Calculated properties

| formula | space group | system | theory | result |
|---|---|---|---|---|
| ThBeSi | P63/mmc | - | DFT (r2SCAN) | rise of the highest Raman-active line for 1% of linear compression 24.0 cm⁻¹ |
| Hf6Tl2O | Fm-3m, no. 225 | - | DFT (r2SCAN) | formation energy -0.57 eV/atom |
| PbRh2TiO6 | C2/m, no. 12 | - | DFT (r2SCAN) | volume 13.9 Å³/atom |
| Cs4HgCdSn2 | P-1, no. 2 | (1-10) surface | r2SCAN+rVV10 | surface energy 0.26 J/m2 |
| Sc3GeB | P4/mbm, no. 127 | - | DFT (r2SCAN) | volume 19.1 Å³/atom |
| NdBi2 | Cmcm, no. 63 | (001) surface | r2SCAN+rVV10 | surface energy 0.66 J/m2 |
| Ga3AsSe2 | P3m1, no. 156 | - | r2SCAN+rVV10 | density 5.11 g/cm³; energy above competing phases 33 meV/atom; cohesive energy 3.49 eV/atom |
| aluminum orthoborate (AlBO3) | P2_1/c, no. 14 | - | MPB, on r2SCAN with the gap of HSE06 | shortest wavelength at which a waveguide's dispersion is anomalous 455 nm |